pristine W(110), reaction Ru(EtCp)2 → C14H17Ru* + H* (by C-H scission; Ru(EtCp)2 = bis(ethylcyclopentadienyl)ruthenium) at a full inhibitor layer of butanal (bound by butanal → C4H7O* + ½ H2; 4.0 per nm²), 1.48 nm² periodic slab, gas held at 10 Pa by transition-state theory on r2SCAN+rVV10 (remark: not checked against measurements; assumes that the H is carried off; with estimated vibrations) => log10(r_net / s⁻¹) per site at 150 °C, competing reactions neglected -16.4, log10(r_net / s⁻¹) per site at 250 °C, competing reactions neglected -13.6, log10(r_net / s⁻¹) per site at 350 °C, competing reactions neglected -11.7
pair of neutral Co and Ge atoms in vacuum, spin-polarized (unrestricted), lowest state found by scalar-relativistic r2SCAN (remark: spin-contaminated, so the true ground state's may differ) => Nα − Nβ at R = 1.8 Å 1, Nα − Nβ at R = 2 Å 1
clean (110) surface of GaP, surface Ga atom (bonded to 3 P; 0.6 Å below the surface's top heavy atom; one of 6 alike) by PBEsol ΔSCF on r2SCAN+rVV10 geometries => Ga 2p3/2 relative binding energy (substrate line set to zero) 0.28 eV
dissociation of adsorbed CH3C(C)NCHC into adsorbed CH2C(C)NCHC and H on Ni(111) by RPBE//rev-vdW-DF2 (remark: not checked against measurements) => energy change of the surface reaction, each species adsorbed on its own 1.10 eV
P_S–V_S complex with both defects in the same S plane of free-standing monolayer 2H-MoS2 by r2SCAN+rVV10 => equilibrium charge state at midgap -1 e
rock-salt MgO, barium-for-magnesium substitution (Ba(Mg)), using elemental reference phases for the atomic chemical potentials by hybrid DFT (HSE06) (remark: not checked against measurements) => defect formation energy at mid-gap 5.78 eV, thermodynamically stable charge state at EF = E_VBM + Eg/2 0.00 e, formation energy in the +1 charge state with the Fermi level at the valence band maximum 5.22 eV, formation energy in the 0 charge state with the Fermi level at the valence band maximum 5.78 eV
amorphous SiO2 with 4.1 OH/nm², reaction APTES → SiC9H23NO3(H)* (in which the surface's O-H bond parts, with what it took from the surface in brackets; APTES = (3-aminopropyl)triethoxysilane), 1.45 nm² periodic slab, gas held at 10 Pa by transition-state theory on HSE06-D3(BJ)//r2SCAN+rVV10 (remark: r2SCAN+rVV10 missed its lab check on sticking probabilities; no saddle was found; one patch of a glass that a learned potential made; the slab has a lower form) => log10 of the forward rate per site in s⁻¹ at 250 °C, ignoring the reverse reaction 4.2
OH adsorbed at the a-Al2O3 surface with an F density of 7.2 per nm², undissociated, 0.90 molecules/nm² by RPBE-D3//r2SCAN+rVV10 (remark: not checked against measurements; one small patch, and a learned potential made the glass; the surface is metastable, as it has a lower form) => ΔE_ads (negative means binding) -1.74 eV
bare Ru(0001), reaction Hf(NMe2)4 → C8H23HfN4* + H* (by C-H scission; Hf(NMe2)4 = tetrakis(dimethylamido)hafnium) at a full inhibitor layer of HCOOH (bound by HCOOH → CHO2* + ½ H2; 7.6 per nm²), less one molecule per cell,, 1.57 nm² cell by r2SCAN+rVV10 (remark: not checked against measurements; the inhibitors move aside, over an unknown barrier) => TS energy relative to separated reactants -0.44 eV, activation energy from the adsorbed state 0.51 eV, ETS(inhibited) − ETS(uninhibited), each at its best site 3.13 eV, ΔE, separated reactants → adsorbed products -1.04 eV
HfZrO4 (Pc, no. 7), oxygen vacancy (V(O)), O position, neighbour shell 2 Hf + 1 Zr averaging 2.11 Å, spin moment 0 μB at q = +2, 1 μB at q = +1 by DFT (r2SCAN) (remark: the host also self-traps holes; such values missed their lab check) => photoluminescence linewidth at 0 K for recombination of a valence-band hole with the defect in charge state +1 0.49 eV
elementary step SiF3N(CH3)2* + * → SiF2N(CH3)2* + F* on tetragonal MoSi2(112) with Si termination by RPBE//rev-vdW-DF2 (remark: not checked against measurements) => energy change of the surface reaction, each species adsorbed on its own -0.95 eV
the product complex of the gas-phase abstraction TiCl4 + SiCl3 → TiCl3 + SiCl4, doublet by ωB97X-D3(BJ) => titanium–chlorine distance for the bond that the reaction cleaves 3.67 angstrom, Mayer bond index of the Ti-Cl bond that the reaction cleaves 0.02, d(Si–Cl) for the bond formed by the reaction 2.00 angstrom, MBO of the Si–Cl bond that forms in the reaction 1.31